Calculated properties

[PBE+D3(BJ)] CuBiSCl2 (Cmcm), +1% uniaxial strain along [100]: electron effective mass = 0.42 electron masses
[PBE] Ge5SiN8 (Pm), -2% uniaxial strain along [001]: electron effective mass = 0.28 electron masses